Calculated properties

When AsBaLuO6Sr in F-43m, cubic is calculated with mBEEF (remark: doubtful: the cell and its end members may not have kept one structure), the ΔE_mix vs. Fm-3m Ba2LuAsO6 and Fm-3m Sr2LuAsO6 is 5.489 meV atom⁻¹.